{"formula": "MnPd₂Pt₂Zn₃", "sg": "No. 47", "xc": "PBEsol", "ΔH_mix relative to MnPd₄Zn₃ (Pmmm) and MnPt₄Zn₃ (Pmmm) [meV atom⁻¹]": -2.817, "Voigt-Reuss-Hill Poisson ratio ν_VRH": 0.328, "longitudinal sound speed in the polycrystalline material [km/s]": 4.668, "polycrystalline transverse sound velocity [km/s]": 2.363, "Debye temperature from elastic constants [K]": 327.5}
{"formula": "BaGe₂PdRh", "sg": "No. 119", "case": "gold-on-palladium substitution (AuPd), 1 out of 5", "xc": "r2SCAN+SOC", "remark": "doubtful: it includes the strain energy of another functional's geometry", "substitution energy [eV]": 0.9}
{"formula": "ScOBr", "sg": "Pmmn", "case": "sheet, 2 layers", "xc": "LDA", "electron affinity χ [eV]": 4.3}
{"formula": "CaMgPd₂Si₂", "sg": "No. 164", "case": "zinc-on-palladium substitution (ZnPd), 1 out of 18", "xc": "HSE06", "substitution energy [eV]": 1.5}
{"formula": "GaAlS3", "case": "sheet", "xc": "r2SCAN+D3(BJ)", "valence band maximum below the vacuum level [eV]": 7.0}
{"formula": "IMgSbSe₂ (100)", "sg": "No. 12", "case": "19.8 Å slab", "xc": "PBEsol", "surface energy per unit area [J/m2]": 0.3}
{"formula": "AuGe₂LaPd", "sg": "No. 129", "xc": "N12", "DOS within ~0.2 eV of EF [states/eV per atom]": 0.434}
{"formula": "Ba₃Mn₂O₉W", "sg": "No. 164", "case": "platinum-on-manganese substitution (PtMn), 1 out of 4", "xc": "LDA", "total magnetic moment per cell [μB]": 13, "maximum local spin moment [μB]": 3.960}
{"formula": "ordered CsCl₀.₂₅I₀.₇₅", "sg": "No. 65", "xc": "evGW0@PBEsol", "calculated widest gap in the density of states around EF [eV]": 6.072, "calculated HOMO-LUMO gap [eV]": 6.072}
{"formula": "NNa₆Np₂O₇", "sg": "No. 1", "case": "far configuration", "xc": "PBEsol", "remark": "doubtful: the reference from which the result counts may be unsound", "E_int of the pair (< 0 for attraction) [eV]": 0.050}
{"formula": "Pt4CuSn", "sg": "C2/m", "xc": "r2SCAN+D3(BJ)", "enthalpy of formation [eV/atom]": -0.2}
{"formula": "Ca₅Ga₂In", "sg": "No. 69", "case": "neutral indium antisite on the calcium site (InCa) (14-fold site), 32-atom supercell", "xc": "HSE06", "DOS within ~0.4 eV of EF [states/eV per atom]": 0.509}
{"formula": "Ir₂La₅ (001)", "sg": "No. 15", "case": "7.3 Å slab", "xc": "optB88-vdW", "DOS within ~0.2 eV of EF [states/eV per atom]": 1.077}
{"formula": "S₄Se₃Zn₇", "sg": "No. 146", "case": "neutral selenium antisite on the sulfur site (SeS) (site 1 of 2), 28-atom supercell", "xc": "LDA", "calculated widest gap in the density of states around EF [eV]": 1.406, "calculated HOMO-LUMO gap [eV]": 1.406}
{"formula": "Cu₈O₇", "sg": "No. 119", "case": "neutral vacant oxygen site (VO) (site 5 of 5), 30-atom supercell", "xc": "HSE06", "DOS within ~0.4 eV of EF [states/eV per atom]": 0.055, "degree of spin polarisation around EF [%]": -99.98, "total magnetic moment per cell [μB]": 10, "maximum local spin moment [μB]": 0.741}
{"formula": "CoFeNiPt (100)", "sg": "No. 119", "case": "5.5 Å slab", "xc": "r2SCAN+rVV10", "DOS within ~0.2 eV of EF [states/eV per atom]": 0.817, "degree of spin polarisation around EF [%]": -62.22, "maximum local spin moment [μB]": 3.318}